crystal, symmetry, functional, remark, highest zone-center phonon frequency [cm⁻¹]
NbMn8Co3, P3m1, SevenNet-0 (machine-learned potential), without LO-TO splitting, 372
monoclinic C18H16S2, P21/c, r2SCAN+D3(BJ), without LO-TO splitting, 3187